First-principles data

compound	space group	system	method	result
Y2TeSe	P4mm	Cl dopant on a Te site, substitution level 1/8	r2SCAN	average DOS within approximately ±0.4 eV of the Fermi level 0.473 states/eV per atom
Nb3Si2	P4/mbm	Au dopant on a Si site, substitution level 1/12	PBEsol	average DOS within approximately ±0.4 eV of the Fermi level 0.525 states/eV per atom
Ca6ZnAl	C2/m	neutral vacant Zn site, 32-atom supercell	BEEF-vdW	average DOS within approximately ±0.4 eV of the Fermi level 0.930 states/eV per atom
LaRh2GaGe	I4mm	-	PBEsol	average DOS within approximately ±0.4 eV of the Fermi level 0.499 states/eV per atom
Mg2Rh5GaB2	P4/mbm	-	AM05	average DOS within approximately ±0.4 eV of the Fermi level 0.291 states/eV per atom
V8Mo3	C2/m	-	HSE06	average DOS within approximately ±0.4 eV of the Fermi level 0.926 states/eV per atom
Mn3Fe3Ga2	Pmmm	-	vdW-DF-C09	average DOS within approximately ±0.4 eV of the Fermi level 0.910 states/eV per atom; DOS spin polarization near E_F 15.58 %; largest on-site spin moment 2.026 μB
In5NAs4	Imm2	Fe dopant on an In site (next to 2 N), substitution level 1/15	r2SCAN+rVV10	average DOS within approximately ±0.4 eV of the Fermi level 0.094 states/eV per atom; DOS spin polarization near E_F -39.70 %; M_tot per cell 4.942 μB; largest on-site spin moment 3.623 μB
LaCu4P3	P4/mmm	neutral vacant Cu site, 32-atom supercell	r2SCAN	average DOS within approximately ±0.4 eV of the Fermi level 0.372 states/eV per atom
Ti5TaAl2C4	P-3m1	neutral vacant Ti site (site 3 of 3), 48-atom supercell	LDA	average DOS within approximately ±0.4 eV of the Fermi level 0.385 states/eV per atom
Ti5NiSb3	P63/mcm	Hf substituting for Ti (8-fold site), 1 in 20	OFR2	average DOS within approximately ±0.4 eV of the Fermi level 0.772 states/eV per atom
Rh2Ga2Ge	C2/m	-	vdW-DF-cx	average DOS within approximately ±0.4 eV of the Fermi level 0.515 states/eV per atom
ZrTiTa3Si4	P2_1	-	PBEsol	average DOS within approximately ±0.4 eV of the Fermi level 0.397 states/eV per atom; energy of mixing ΔE_mix (reference states: Ti2Ta3Si4 and Zr2Ta3Si4, both in space group P21/c) 5.165 meV/atom
Hf3Si2	P4/mbm	Cd dopant on a Hf site (4-fold site), doped with 16.7% cadmium	WC	average DOS within approximately ±0.4 eV of the Fermi level 0.408 states/eV per atom
Mg3PtPd2Zn3	P-62m	-	BEEF-vdW	average DOS within approximately ±0.4 eV of the Fermi level 0.344 states/eV per atom
SrY2Ag2Al7	C2/m	-	r2SCAN	average DOS within approximately ±0.4 eV of the Fermi level 0.380 states/eV per atom
ZnC	P-3m1	-	rVV10	average DOS within approximately ±0.4 eV of the Fermi level 0.136 states/eV per atom
Hf2NbMn8Al	P3m1	-	r2SCAN	average DOS within approximately ±0.4 eV of the Fermi level 0.852 states/eV per atom; DOS spin polarization near E_F 16.09 %; largest on-site spin moment 2.457 μB
Ni6AgS8	R-3	Cl dopant on a S site (next to 1 Ag and 3 Ni), substitution level 1/16	r2SCAN	average DOS within approximately ±0.4 eV of the Fermi level 0.560 states/eV per atom
V5CAs3	P6_3/mcm	-	r2SCAN	average DOS within approximately ±0.4 eV of the Fermi level 0.814 states/eV per atom
NbSn2S5Se	P1	Ga dopant on a Sn site (next to 6 S), substitution level 1/8	r2SCAN+D3(BJ)	average DOS within approximately ±0.4 eV of the Fermi level 0.231 states/eV per atom
CoPtGe4	R-3m	Ni dopant on a Pt site, substitution level 1/4	LDA	average DOS within approximately ±0.4 eV of the Fermi level 0.359 states/eV per atom
Ca2TiPt3Si4	C222	Pd dopant on a Pt site (4-fold site), substitution level 1/9	HSE06	average DOS within approximately ±0.4 eV of the Fermi level 0.370 states/eV per atom
Zr4PN2	Cmcm	neutral interstitial B atom, 28-atom supercell	BEEF-vdW	average DOS within approximately ±0.4 eV of the Fermi level 0.440 states/eV per atom